Calculated properties

Crystal; Case; Method; Remark; Result
formation of 2 OH* from H2O* and O* on the Al-terminated (110) facet of Al3Ta; -; RPBE//rev-vdW-DF2; -; activation barrier from the separately adsorbed reactants 0.31 eV
interstitial C at the (112)[1-10] symmetric tilt grain boundary in θ-CuAl2; one solute atom per 0.83 nm²; r²SCAN; "not checked against measurements; the fracture surfaces are metastable"; "Rice-Wang change in the work of separation per solute atom (negative if embrittling) (solute at its most stable site on either fracture surface) -0.02 eV; change in the work of separation per area (solute at its most stable site on either fracture surface) 0.00 J/m²; free-surface segregation energy from an interstitial site in bulk CuAl2 (negative if bound) (solute at its most stable site on either fracture surface) -0.31 eV"
gas-phase reaction InH2(nPr) → InH2 + nPr; -; PBE0-D3(BJ); not checked against measurements; "bond dissociation enthalpy at 298 K 240.2 kJ/mol; reaction entropy at 298 K and 1 bar 164 J/(mol K)"
gaseous AsH2(SiH3); name: (silyl)arsine; ωB97X-D3(BJ); -; "zero-point energy 1.116 eV; lowest harmonic wavenumber 156 cm-1; highest harmonic wavenumber 2267 cm-1"
ZnEt2 adsorbed on bare bixbyite Y2O3(111); coverage 0.52 × 10¹⁴ cm⁻², molecular state; HSE06-D3//r2SCAN+rVV10; not checked against measurements; adsorption energy (negative if bound) -2.01 eV
an isolated pair of neutral Cr and Zr atoms; lowest electronic state found, classical scattering by the repulsive part of the potential, by centre-of-mass energy; scalar-relativistic LDA; not checked against measurements; "momentum-transfer cross section (at 100 eV) 3.54 Å²; momentum-transfer cross section (at 300 eV) 2.33 Å²; momentum-transfer cross section (at 1000 eV) 1.32 Å²; momentum-transfer cross section (at 3000 eV) 0.671 Å²"
amorphous In-Zn oxide (In:Zn = 1:5); "O atom (bonded to 5 Zn; to 4 Zn without the defect; 2.85 Å from the defect) at interstitial H (charge -1; as a hydroxyl; nearest metals Zn at 2.4 Å, Zn at 2.4 Å, Zn at 2.6 Å, Zn at 2.8 Å and Zn at 2.9 Å)"; r²SCAN; "such values missed their lab check; a learned potential made the glass; it may ionize in a larger cell; metals trap two of the electrons, and in HSE06 such forms are almost never as stable as charge +1; includes a lasting rearrangement of the glass; the sign means little, as η is near 1"; "quadrupole coupling C_Q of ¹⁷O -2.50 MHz; field-gradient asymmetry η 0.96"
excess Cu atom in non-crystalline Si4O5N2; q = 0, mean over supercells; DD-PBE0 on r2SCAN geometries; "not checked against measurements; a learned potential made the glass; charge or spin leaves the guest in some cells; a lower path may be missing"; barrier to migrate 10 Å from its lowest site 2.43 eV
a (100) superlattice of rutile TiO2 and SnO2; 1 and 1 cation planes in turn, stress-free, space group Cmm2; r2SCAN+rVV10; not checked against measurements; "effective coordination number of Ti 5.7; largest displacement of Ti from its ideal site 0.11 Å; largest displacement of O from its ideal site 0.06 Å"
bcc Mo(110) / B32 LiAl(110) junction; bottom layer first, 4 lower to 1 upper surface cells, strain at most 0.3%, close-packed rows parallel; r²SCAN; an idealized interface; "interlayer spacing (between the lower Mo and the upper LiAl) 2.22 Å; shortest Mo-Li distance (between the lower Mo and the upper LiAl) 2.77 Å; shortest Mo-Al distance (between the lower Mo and the upper LiAl) 2.66 Å"
amorphous InZnO_x (In/Zn = 1/1); "O atom (bonded to 3 In; to 4 In without the defect; 3.60 Å from the defect) at interstitial H (charge -1; as a hydroxyl; nearest metals In at 2.7 Å, In at 2.7 Å, In at 2.9 Å, In at 3.1 Å and Zn at 3.1 Å)"; r²SCAN; "not checked against measurements; a learned potential made the glass; it may ionize in a larger cell; metals trap two of the electrons, and in HSE06 such forms are almost never as stable as charge +1; includes a lasting rearrangement of the glass; without the cell's charged background, about 0.2 eV higher per unit of positive charge; with the core hole its sign may differ"; "initial-state O 1s binding-energy shift (relative to its element's mean in the defect-free film) -0.03 eV; initial-state O 1s binding-energy shift (relative to the same atom without the defect) -0.14 eV"
gaseous PbF2⁺; doublet, cation of: lead difluoride; ωB97X-D3(BJ); -; "Hirshfeld charge on the Pb atom 1.28 e; Hirshfeld charge on each F atom -0.14 e; Hirshfeld spin population on the Pb atom 0.33; Hirshfeld spin population on each F atom 0.33"